We ran r²SCANh on Bi2Fe2O5(OH)2 [Cc] and found that its magnetization M is 0.0 μB/atom. We ran r²SCAN on MgCo2Be8Si [I-42d] and found that its magnetization M is 0.0 μB/atom. When K4FeTe3 [Cc] is calculated with r²SCAN, the magnetization M is 0.0 μB/atom. When MnFeHfN3 [Pm] is calculated with r²SCAN, the magnetization M is 0.0 μB/atom. We ran r²SCAN+rVV10 on MoSe3 [P21] and found that its magnetization M is 0.0 μB/atom. We ran r²SCAN+rVV10 on PtIn2Te5 [P-3] and found that its magnetization M is 0.0 μB/atom. When TiIn2C [C2] is calculated with r²SCAN, the magnetization M is 0.0 μB/atom. We ran r²SCAN+U on Li4Ni2Fe3CrO10 [P-1] (remark: the magnetic order is undecided) and found that its magnetization M is 1.1 μB/atom. We ran r²SCAN+U on CuCo2O3 [R3m] and found that its magnetization M is 0.0 μB/atom. When sodium antimonate [I41] is calculated with r²SCAN, the magnetization M is 0.0 μB/atom. When cubic silver(I) oxide is calculated with r²SCAN, the magnetization M is 0.0 μB/atom. When BeMn2F6 [I41/acd] is calculated with r²SCAN+U, the magnetization M is 0.0 μB/atom. When Sr2Mo2O5 [C2/m] is calculated with r²SCAN, the magnetization M is 0.0 μB/atom. We ran r²SCAN+rVV10 on titanyl nitrate [I-4] and found that its magnetization M is 0.0 μB/atom. When Co3Pd9Te8 [C2] is calculated with r²SCAN, the magnetization M is 0.0 μB/atom. We ran r²SCAN on ordered Ba0.5Ca0.5PbSn [P-3m1] and found that its magnetization M is 0.0 μB/atom. When Ni2NbO5 [Cc] is calculated with r²SCAN+U, the magnetization M is 0.0 μB/atom. We ran r²SCAN-L on Ti5V2N8 [C2/m] and found that its magnetization M is 0.0 μB/atom. We ran r²SCAN on Y5Cu6 [Cmmm] and found that its magnetization M is 0.0 μB/atom. We ran r²SCAN+rVV10 on SnVO3F [C2/c] and found that its magnetization M is 0.0 μB/atom. We ran r²SCAN on NbGe3 [P2] and found that its magnetization M is 0.0 μB/atom. When ScRh3O6 [Pc] is calculated with r²SCAN, the magnetization M is 0.0 μB/atom. We ran r²SCAN+rVV10 on ScInSb2 [Pm] and found that its magnetization M is 0.0 μB/atom. We ran HSE on La2Tc3O9 [Imma] and found that its magnetization M is 0.0 μB/atom. We ran r²SCAN+U on ditungsten pentoxide [Cmcm] and found that its magnetization M is 0.0 μB/atom. We ran r²SCAN on AgCuAl2S4 [Pc] and found that its magnetization M is 0.0 μB/atom. We ran r²SCAN on ordered BaGe0.5Si0.5P2 [P1] and found that its magnetization M is 0.0 μB/atom. We ran r²SCAN on Nb2SiO5 [P-1] and found that its magnetization M is 0.1 μB/atom. We ran r²SCAN on MgFeRuSi [F-43m] and found that its magnetization M is 0.0 μB/atom. When GeSe3S [P31] is calculated with r²SCAN+rVV10, the magnetization M is 0.0 μB/atom. We ran r²SCAN+rVV10 on trigonal Te [P3121] and found that its magnetization M is 0.0 μB/atom. When BaAg3P [P63/mmc] is calculated with r²SCAN, the magnetization M is 0.0 μB/atom.